Simulation summary

At the transition-state theory on optB88-vdW//r²SCAN+rVV10 level, Mo(CO)6 adsorbed on a full inhibitor layer of 2,2,6,6-tetramethyl-3,5-heptanedione (enol) (bound by Hthd + OH* → C11H19O2* + H2O; 1.8 per nm²) on amorphous Al<sub>2</sub>O<sub>3</sub> with 7.2 OH/nm² (1.11 nm² supercell) (remark: not checked against measurements; one patch of a glass that a learned potential made; the slab has a lower form; with estimated vibrations) shows a log10 of the rate constant for non-dissociative desorption in s⁻¹ at 150 °C of 11.3, a log10 of the rate constant for non-dissociative desorption in s⁻¹ at 250 °C of 12.3 and a log10 of the rate constant for non-dissociative desorption in s⁻¹ at 350 °C of 12.9.
According to transition-state theory on HSE06-D3(BJ)//r²SCAN+rVV10, bis(ethylcyclopentadienyl)ruthenium adsorbed on a full inhibitor layer of CF3COOH (bound by CF3COOH + NH2* → C2O2F3* + NH3; 3.4 per nm²) on a-Si<sub>3</sub>N<sub>4</sub> surface bearing 4.3 NH<sub>2</sub> groups and 4.3 NH groups per nm² (1.16 nm² supercell) (remark: not checked against measurements; one patch of a glass that a learned potential made; the slab has a lower form; with estimated vibrations) has a log10 of the rate constant for non-dissociative desorption in s⁻¹ at 150 °C of 12.6.
According to transition-state theory on HSE06-D3(BJ)//r²SCAN+rVV10, PH3 adsorbed on dimerized Ge(100)-(2×1) surface saturated with one H atom per dimer atom (1.28 nm² supercell) (remark: not checked against measurements) has a log10 of the rate constant for non-dissociative desorption in s⁻¹ at 150 °C of 11.6, a log10 of the rate constant for non-dissociative desorption in s⁻¹ at 250 °C of 12.1, a log10 of the rate constant for non-dissociative desorption in s⁻¹ at 350 °C of 12.4 and a log10 of the rate constant for non-dissociative desorption in s⁻¹ at 450 °C of 12.7.
According to transition-state theory on r²SCAN+rVV10, tricarbonyl(trimethylenemethane)ruthenium adsorbed on a full inhibitor layer of trimethoxy(propyl)silane (bound by Si(nPr)(OMe)3 + H* → SiC5H13O2* + CH4O; 2.0 per nm²) on amorphous WO<sub>3</sub> slab with a surface OH density of 4.1 per nm², modeling the native oxide on tungsten (1.46 nm² supercell) (remark: not checked against measurements; one patch of a glass that a learned potential made; with estimated vibrations) has a log10 of the rate constant for non-dissociative desorption in s⁻¹ at 150 °C of 12.3.
According to transition-state theory on ωB97M-V//r²SCAN+rVV10, HfCl4 adsorbed on a full inhibitor layer of 2,2,6,6-tetramethyl-3,5-heptanedione (enol) (bound by Hthd + OH* → C11H19O2* + H2O; 1.7 per nm²) on amorphous HfO<sub>2</sub> with 6.7 OH/nm² (1.19 nm² supercell) (remark: not checked against measurements; one patch of a glass that a learned potential made; with estimated vibrations) has a log10 of the rate constant for non-dissociative desorption in s⁻¹ at 150 °C of 11.3, a log10 of the rate constant for non-dissociative desorption in s⁻¹ at 250 °C of 12.3 and a log10 of the rate constant for non-dissociative desorption in s⁻¹ at 350 °C of 13.0.
According to transition-state theory on optB88-vdW//r²SCAN+rVV10, tetrakis(dimethylamido)hafnium adsorbed on a full inhibitor layer of butanethiol (bound by BuSH → C4H9S* + ½ H2; 5.9 per nm²), less one molecule per cell, on bare Mo(110) (1.54 nm² cell) (remark: not checked against measurements; with estimated vibrations) has a log10 of the rate constant for non-dissociative desorption in s⁻¹ at 150 °C of 10.9 and a log10 of the rate constant for non-dissociative desorption in s⁻¹ at 250 °C of 12.5.
At the transition-state theory on rev-vdW-DF2//r²SCAN+rVV10 level, tricarbonyl(trimethylenemethane)ruthenium adsorbed on a full inhibitor layer of acetylacetone (enol) (bound by Hacac → C5H7O2* + ½ H2; 2.4 per nm²) on bare Pt(111) (1.67 nm² cell) (remark: not checked against measurements; with estimated vibrations) shows a log10 of the rate constant for non-dissociative desorption in s⁻¹ at 150 °C of 12.1.
At the transition-state theory on rev-vdW-DF2//r²SCAN+rVV10 level, tetrakis(dimethylamido)hafnium adsorbed on a full inhibitor layer of 1,2,4-triazole (bound by triazole + OH* → C2H2N3* + H2O; 3.4 per nm²), less one molecule per cell, on amorphous SiO<sub>2</sub> with 4.1 OH/nm² (1.45 nm² supercell) (remark: not checked against measurements; one patch of a glass that a learned potential made; the slab has a lower form; with estimated vibrations) shows a log10 of the rate constant for non-dissociative desorption in s⁻¹ at 150 °C of 12.1.
According to transition-state theory on optB88-vdW//r²SCAN+rVV10, tetrakis(dimethylamido)hafnium adsorbed on a full inhibitor layer of bis(dimethylamino)dimethylsilane (bound by SiMe2(NMe2)2 → SiC4H12N* + C2H6N*; 1.3 per nm²) on bare C54-TiSi<sub>2</sub>(001) slab (1.57 nm² supercell) (remark: not checked against measurements; the slab has a lower form; with estimated vibrations) has a log10 of the rate constant for non-dissociative desorption in s⁻¹ at 150 °C of 9.8, a log10 of the rate constant for non-dissociative desorption in s⁻¹ at 250 °C of 11.6 and a log10 of the rate constant for non-dissociative desorption in s⁻¹ at 350 °C of 12.8.
According to transition-state theory on optB88-vdW//r²SCAN+rVV10, bis(2,4-dimethylpentadienyl)ruthenium adsorbed on a full inhibitor layer of acetic acid (bound by AcOH → C2H3O2* + ½ H2; 7.6 per nm²), less one molecule per cell, on bare (0001) face of ruthenium (1.57 nm² supercell) (remark: not checked against measurements; with estimated vibrations) has a log10 of the rate constant for non-dissociative desorption in s⁻¹ at 150 °C of 11.4 and a log10 of the rate constant for non-dissociative desorption in s⁻¹ at 250 °C of 12.8.
According to transition-state theory on r²SCAN+rVV10, tetrakis(dimethylamido)hafnium adsorbed on a full inhibitor layer of pyridine (bound by pyridine → C5H4N* + ½ H2; 4.5 per nm²), less one molecule per cell, on bare TiN(100) (1.78 nm² cell) (remark: not checked against measurements; its electronic state is in doubt; with estimated vibrations) has a log10 of the rate constant for non-dissociative desorption in s⁻¹ at 150 °C of 12.0.
At the transition-state theory on optB88-vdW//r²SCAN+rVV10 level, tricarbonyl(trimethylenemethane)ruthenium adsorbed on a full inhibitor layer of acetylacetone (enol) (bound by Hacac → C5H7O2* + ½ H2; 2.7 per nm²) on bare (111) face of copper (1.48 nm² supercell) (remark: not checked against measurements; it binds more strongly between the inhibitors; rates may be too high at low temperature; with estimated vibrations) shows a log10 of the rate constant for non-dissociative desorption in s⁻¹ at 150 °C of 12.9.
At the transition-state theory on HSE06-D3(BJ)//r²SCAN+rVV10 level, bis(ethylcyclopentadienyl)ruthenium adsorbed on a full inhibitor layer of bis(dimethylamino)dimethylsilane (bound by SiMe2(NMe2)2 + H* → SiC4H12N* + C2H7N; 3.1 per nm²) on amorphous Ta<sub>2</sub>O<sub>5</sub> with 4.7 OH/nm² (1.27 nm² supercell) (remark: not checked against measurements; one patch of a glass that a learned potential made; the slab has a lower form; with estimated vibrations) shows a log10 of the rate constant for non-dissociative desorption in s⁻¹ at 150 °C of 11.7 and a log10 of the rate constant for non-dissociative desorption in s⁻¹ at 250 °C of 13.0.
At the transition-state theory on optB88-vdW//r²SCAN+rVV10 level, bis(tert-butylimido)bis(dimethylamido)molybdenum adsorbed on a full inhibitor layer of acetic acid (bound by AcOH → C2H3O2* + ½ H2; 7.4 per nm²), less one molecule per cell, on bare (110) face of tungsten (1.48 nm² supercell) (remark: not checked against measurements; with estimated vibrations) shows a log10 of the rate constant for non-dissociative desorption in s⁻¹ at 150 °C of 11.3 and a log10 of the rate constant for non-dissociative desorption in s⁻¹ at 250 °C of 12.9.
According to transition-state theory on optB88-vdW//r²SCAN+rVV10, AsH3 adsorbed on Cl-terminated Si<sub>0.5</sub>Ge<sub>0.5</sub>(100)-(2×1) (one Cl per dimer atom) (1.22 nm² supercell) (remark: not checked against measurements; one random arrangement of the alloy) has a log10 of the rate constant for non-dissociative desorption in s⁻¹ at 150 °C of 12.7, a log10 of the rate constant for non-dissociative desorption in s⁻¹ at 250 °C of 12.9, a log10 of the rate constant for non-dissociative desorption in s⁻¹ at 350 °C of 13.0 and a log10 of the rate constant for non-dissociative desorption in s⁻¹ at 450 °C of 13.1.
At the transition-state theory on r²SCAN+rVV10 level, MoCl5 adsorbed on 4H-SiC(0001) with each outermost Si atom capped by a single OH (0.98 nm² supercell) (remark: not checked against measurements; on the hexagonally stacked one of this polytype's two terraces) shows a log10 of the rate constant for non-dissociative desorption in s⁻¹ at 150 °C of 12.3.
At the transition-state theory on optB88-vdW//r²SCAN+rVV10 level, SnCl4 adsorbed on Si(100)-(2×1), with one H on each dimer atom (1.18 nm² cell) (remark: not checked against measurements) shows a log10 of the rate constant for non-dissociative desorption in s⁻¹ at 150 °C of 11.3, a log10 of the rate constant for non-dissociative desorption in s⁻¹ at 250 °C of 12.2 and a log10 of the rate constant for non-dissociative desorption in s⁻¹ at 350 °C of 12.8.
At the transition-state theory on rev-vdW-DF2//r²SCAN+rVV10 level, tetrakis(dimethylamido)molybdenum adsorbed on hydroxylated ZrO<sub>2</sub>(-111) in the monoclinic phase, with 4.5 bridging OH/nm² (1.33 nm² supercell) (remark: not checked against measurements; includes a rearrangement of the surface) shows a log10 of the rate constant for non-dissociative desorption in s⁻¹ at 150 °C of 12.7.
At the transition-state theory on rev-vdW-DF2//r²SCAN+rVV10 level, MoO2Cl2 adsorbed on a full inhibitor layer of butanethiol (bound by BuSH + OH* → C4H9S* + H2O; 4.1 per nm²) on a-MoO<sub>3</sub> with 4.1 OH/nm² (Mo native oxide model) (1.46 nm² supercell) (remark: not checked against measurements; one patch of a glass that a learned potential made; with estimated vibrations) shows a log10 of the rate constant for non-dissociative desorption in s⁻¹ at 250 °C of 12.9.